Calculated properties

r²SCAN+rVV10 on rescaled rev-vdW-DF2 geometries gives Rh incorporated at one Si lattice site in the surface plane of CoSi(100) with mixed Co–Si termination (remark: the same calculation in rev-vdW-DF2 missed its lab check on pure metals; the slab may have a lower magnetic state) a segregation energy (from the like site 4.4 Å deep, negative if this site is favored) of -0.55 eV.